Compound	System	Theory	Remark	Result
isolated neutral S–Ta atom pair	lowest electronic state found, relative to the separate atoms	scalar-relativistic MP2	not checked against measurements; lacks spin-orbit coupling, which matters here; less sure, as one determinant describes the pair poorly	energy relative to the separated atoms at R = 1.1 Å 77.15 eV
clean Mo(110) surface	C atom (bonded to H and 2 C, and to Mo of the surface; one of 2 alike) of intact adsorbed Pt(MeCp)Me3, coverage 0.89 per nm²	RPBE ΔSCF on r²SCAN+rVV10 geometries	not checked against measurements; partly dissociated, with a bond stretched by over 18%	core-level C 1s binding-energy shift (relative to C bonded to H, 2 C and Pt in gaseous Pt(MeCp)Me3, 1.42, 1.43 and 2.33 Å from its heavy neighbours, after adding the adsorbate-free surface's work function) -1.91 eV
rutile (titania)	vanadium atom occupying a titanium lattice site	r²SCAN	-	vanadium Bader net charge at a total defect charge of +1 2.38 e; vanadium Bader net charge at a total defect charge of 0 2.22 e; vanadium Bader net charge at a total defect charge of -1 2.01 e; vanadium Bader net charge at a total defect charge of -2 1.87 e
α-cristobalite SiO2(101) with 4.9 single silanols per nm²	etch step (*O)3SiF + MeOH(g) → (*O)2SiF(OCH3) + *OH (MeOH breaking the Si-O back bond), 1.63 nm² cell	r²SCAN+rVV10	-	pre-reaction highest occupied energy level of the slab with respect to vacuum -8.21 eV; slab LUMO energy vs. vacuum before the reaction step -1.53 eV; change in the slab's outward dipole per simulation cell on going from the unreacted surface to the saddle point 0.31 e Å